{"compound": "Ca2Fe7O11", "space_group": "C2/m, #12", "system": "(11-1) surface, terminated by CaFeO2 over O, from the bulk band edges", "method": "r2SCAN", "E_vac − E_VBM [eV]": 3.2}
{"compound": "C18H12F4MnN2O6", "space_group": "P-1, #2", "system": "(1-10) surface, terminated by half a layer of H over H, 2 O (out of CO2), F (out of CF), C (out of CH) and C, from the bulk band edges", "method": "HSE06", "E_vac − E_VBM [eV]": 6.2}
{"compound": "MgW2O6", "space_group": "Pmn21, #31", "system": "(210) surface, terminated by O over O and W2O, from the bulk band edges", "method": "r2SCAN+U", "E_vac − E_VBM [eV]": 5.7}
{"compound": "GaCrTeO6", "space_group": "P42nm", "system": "(101) surface, ending in O over Ga, from the bulk band edges", "method": "r2SCAN+U", "E_vac − E_VBM [eV]": 6.9}
{"compound": "SrGe2B2O8", "space_group": "Pnma", "system": "(100) surface, ending in O (out of 3 O) over 2 B, 2 O (out of 3 O) and 2 O, from the bulk band edges", "method": "HSE06", "E_vac − E_VBM [eV]": 8.0}
{"compound": "Tm2OS2", "space_group": "P21/c, #14", "system": "(001) surface, terminated by S over S and O, from the bulk band edges", "method": "r2SCAN", "remark": "4f levels left out", "E_vac − E_VBM [eV]": 6.5}
{"compound": "Sn6SiO8", "space_group": "F-43m, #216", "system": "(100) surface, terminated by half a layer of Sn over 2 O, from the bulk band edges", "method": "r2SCAN", "E_vac − E_VBM [eV]": 4.5}
{"compound": "Sc2V2O7", "space_group": "P-1, #2", "system": "(010) surface, terminated by O over O, Sc, V, O and O, from the bulk band edges", "method": "r2SCAN+U", "E_vac − E_VBM [eV]": 4.6}